First-principles data

Zr2PtNi3In2 (P-4m2) by PBEsol → lowest zone-center optical phonon frequency (negative if imaginary) 55.75 cm⁻¹
BaNiPb2 (Cmcm) by r2SCAN → lowest zone-center optical phonon frequency (negative if imaginary) 27.45 cm⁻¹
LaMn2 (Fd-3m) by SevenNet-l3i5 (machine-learned potential) (remark: not the ground state) → lowest zone-center optical phonon frequency (negative if imaginary) -117.5 cm⁻¹
LaPdCuZn (R3m) by PBEsol → lowest zone-center optical phonon frequency (negative if imaginary) 86.83 cm⁻¹
Sr2BO3Br (P321) by MACE-MPA-0 (machine-learned potential) → lowest zone-center optical phonon frequency (negative if imaginary) -43.96 cm⁻¹
Ti3Rh6In2Sn (Immm) by PBEsol → lowest zone-center optical phonon frequency (negative if imaginary) 95.25 cm⁻¹
Cs2Hg2Te3 (C2/m) by PET-OMat-S (machine-learned potential) → lowest zone-center optical phonon frequency (negative if imaginary) -30.38 cm⁻¹
LuHf2NbO8 (I-4m2) by MACE-MPA-0+D3(BJ) (machine-learned potential) → lowest zone-center optical phonon frequency (negative if imaginary) -117.0 cm⁻¹
Lu2ZnGe2 (Immm) by PBEsol → lowest zone-center optical phonon frequency (negative if imaginary) 73.20 cm⁻¹
Rh5CuAl6 (Cmmm) by PBEsol → lowest zone-center optical phonon frequency (negative if imaginary) 88.58 cm⁻¹
Ag2ZrWO6 (R3) by CHGNet 0.3.0+D3(BJ) (machine-learned potential) → lowest zone-center optical phonon frequency (negative if imaginary) 42.23 cm⁻¹
Sc6NiZn5 (Immm) by PET-OMat-S (machine-learned potential) → lowest zone-center optical phonon frequency (negative if imaginary) 62.33 cm⁻¹